Simulation summary

Ga4NP2As (Cm, #8), +3% uniaxial strain parallel to [001] by DFT-r2SCAN => E_strain 7.669 meV atom⁻¹, σ_uniaxial (tensile > 0) 4.502 GPa
BeHgZn2Se4 (R3m, #160), +1% uniaxial strain parallel to [0001] by DFT-PBEsol => E_strain 0.677 meV atom⁻¹, σ_uniaxial (tensile > 0) 1.022 GPa
HfSn4S4Se6 (P3m1, #156), under biaxial strain of +2% in the (0001) plane by DFT (LDA) => E_strain 7.137 meV atom⁻¹, ⟨σ_∥⟩ (tension positive) 2.494 GPa
rocksalt barium sulfide (Fm-3m, #225), under biaxial strain of +1.6% in the (111) plane by DFT-PBEsol => E_strain 3.423 meV atom⁻¹, ⟨σ_∥⟩ (tension positive) 1.107 GPa
BaFe4O7 (P63/m, #176), +2.25% uniaxial strain parallel to [1-100] by MACE-MPA-0 (machine-learned potential) (remark: not the ground state) => E_strain 2.621 meV atom⁻¹, σ_uniaxial (tensile > 0) 2.673 GPa
θ-Al2O3 (C2/m), +3.6% uniaxial strain along [100], other dimensions held by DFT-r2SCAN (remark: doubtful: two programs disagree under PBEsol) => E_strain 10.39 meV atom⁻¹
Ta7Mo (P4/mmm, #123), under biaxial strain of -1% in the (001) plane by EAM (force field) => E_strain 2.541 meV atom⁻¹, ⟨σ_∥⟩ (tension positive) -2.298 GPa
C4H8N2O2Se (P-1, #2), +3% axial strain along [010] at fixed cross-section by HSE06+D3 (remark: doubtful: the differences between the cells may be largely numerical noise or rounding) => E_strain -0.076 meV atom⁻¹